First-principles data

We ran HSE06@PBE on the (100) facet of ordered Ga0.8Al0.2As in #44 (thickness t = 6.0 Å) and found that its electron affinity is 4.66 eV.
Measurements on the (110) surface of InSb (F-43m) find an electron affinity of 4.59 eV (single crystal, (110) face, photoelectric threshold minus gap). We ran DFT-HSE06 on the (110) facet of InSb (thickness t = 9.4 Å) and found that its electron affinity is 3.66 eV.
We ran WC on a sheet of Si3As2P and found that its electron affinity is 3.85 eV.
When a sheet of BiSbTe3 in #10 (number of layers: 1) is calculated with HSE06@PBE, the electron affinity is 4.14 eV.
We ran DFT-PBE on the (010) facet of BiSb3S2Te4 in #8 (thickness t = 4.2 Å) and found that its electron affinity is 3.21 eV.
We ran DFT (LDA) on the (010) facet of ordered Hf0.5Zr0.5O2 in #11 (thickness t = 7.2 Å) and found that its electron affinity is 2.85 eV.
When the (010) facet of GaAl2P2As in #44 (thickness t = 3.9 Å) is calculated with DFT-r2SCAN, the electron affinity is 3.50 eV.
We ran HSE06@PBE on the (010) facet of HfSnO4 in #65 (thickness t = 13.6 Å) and found that its electron affinity is 5.07 eV.
Experimentally, AlAs (F-43m) has an electron affinity of 3.5 eV (approximate value). We ran PBE0@PBE on the (110) facet of AlAs (thickness t = 10.1 Å) and found that its electron affinity is 4.04 eV.
When the (001) facet of Cs2CdF4 in #139 (thickness t = 14.9 Å) is calculated with vdW-DF-cx, the electron affinity is 1.75 eV.
When the (110) facet of zircon-type HfSiO4 (thickness t = 11.6 Å) is calculated with DFT-PBEsol, the electron affinity is 3.32 eV.
We ran DFT (LDA) on the (100) facet of Bi2O2Te in #139 (thickness t = 7.9 Å) and found that its electron affinity is 3.95 eV.